Simulation summary

Q: What does DFT (PBEsol) give for the band of the bend of OH bonded to Hf (mixed with the torsion of OH bonded to Si; one mode per cell) at the reacting site after the step Hf-O-H* + AlMe3 → Hf-O-AlMe2* + CH4 (earlier: HfCl4 binds at O-H and loses Cl as HCl, then H2O replaces the grafted group's Cl with OH, releasing HCl (three times)) on α-cristobalite SiO2(101) with a single-silanol density of 4.9 nm⁻² (A_cell = 1.6 nm²) (remark: not checked against measurements; the product may have lower forms; less sure, as it couples to atoms that were held)?
A: The integrated IR absorption intensity per cell, polarised along the surface normal is 6.2 km/mol.